Simulation summary

According to the study of adsorption in BEEF-vdW (on RPBE's structures), the TaNi₂Pd(001) surface [P2₁/m] (slab: large) has a spread of the adsorption energy of C over BEEF-vdW's ensemble of 0.24 eV, a spread of the adsorption energy of O over BEEF-vdW's ensemble of 0.15 eV and a spread of the adsorption energy of C less that of O over BEEF-vdW's ensemble of 0.33 eV.

At the the study of adsorption in BEEF-vdW (on RPBE's structures) level, the α-Pt₂Si(101) surface shows a spread of the adsorption energy of C over BEEF-vdW's ensemble of 0.30 eV, a spread of the adsorption energy of CH3 over BEEF-vdW's ensemble of 0.20 eV and a spread of the adsorption energy of C less that of CH3 over BEEF-vdW's ensemble of 0.24 eV.

According to the study of adsorption in BEEF-vdW (on RPBE's structures), the Ni₂InGa(0001) surface [P6₃/mmc] has a spread of the adsorption energy of C over BEEF-vdW's ensemble of 0.38 eV, a spread of the adsorption energy of CH3 over BEEF-vdW's ensemble of 0.08 eV and a spread of the adsorption energy of C less that of CH3 over BEEF-vdW's ensemble of 0.37 eV.